According to r2SCAN-D4//ωB97X-D3(BJ), the gas-phase dissociative electron attachment e⁻ + GeMe3Br → GeMe3⁻ + Br (remark: not checked against measurements) has an E_th (thermochemical, 0 K) of 2.73 eV.